Computed values

## α-cristobalite SiO2(101) surface with 4.9 single silanol groups per nm², band of the O-H stretch of weakly hydrogen-bonded OH bonded to Si (the lower in wavenumber of 2 such; one mode per cell) at the reacting site before the step Ga-O-H* + HfCl4 → Ga-O-HfCl3* + HCl (earlier: GaMe3 binds at O-H and loses Me as CH4, then H2O replaces the grafted group's Me with OH, releasing CH4 (twice)), cell area 1.6 nm²
r2SCAN+rVV10 results
remark: not checked against measurements
integrated IR absorption intensity per cell, polarised along the surface normal: 17 km/mol